DFT results

- Rb3LaF6 (P-3m1): r2SCAN density ρ 4.12 g/cm3, energy relative to competing phases 28 meV per atom, cohesive energy per atom 4.67 eV per atom
- Cs4SnF6 (Cm): r2SCAN+rVV10 calculated band gap E_g 3.96 eV
- ThPaPt2P2 (P-6m2): PBEsol resistivity ρ at 300 K 150.2 μΩ·cm
- Cs7V2I5Br6 (C2/m): r2SCAN+U volume 46.3 Å^3/atom
- CePO4 (C2/m): r2SCAN+U formation energy -3.33 eV per atom [observed: CePO4 (monazite, P21/c): formation enthalpy = -464.6 kcal/mol]
- CaNi4Sn2 (I4/mcm): r2SCAN+rVV10 formation energy -0.33 eV per atom
- Rb3VF5 (P4/mmm): r2SCAN+U formation energy -3.00 eV per atom
- La3FeGe5 (C2/m): r2SCAN density ρ 6.60 g/cm3, energy relative to competing phases 114 meV per atom, cohesive energy per atom 4.63 eV per atom, electronic density of states at the Fermi level N(E_F) 0.40 per eV per atom
- Zr2TiRu3As3 (Amm2): r2SCAN density ρ 8.79 g/cm3, energy relative to competing phases 11 meV per atom, cohesive energy per atom 5.73 eV per atom, electronic density of states at the Fermi level N(E_F) 0.60 per eV per atom
- AgAuF9 (Cm): PBE max. atomic moment 0.22 Bohr magnetons, μ_0M_s 0.06 T, unsigned degree of spin polarisation at E_F 95 %, ferromagnetic stabilization energy relative to the lowest competing magnetic order 3 meV per magnetic atom
- NaCrVF6 (P312): r2SCAN+U (remark: the magnetic order is undecided) max. atomic moment 2.45 Bohr magnetons, μ_0M_s 0.61 T, ferromagnetic stabilization energy relative to the lowest competing magnetic order -0.1 meV per magnetic atom
- YFeO3 (Pnma): r2SCAN+rVV10 formation energy -2.83 eV per atom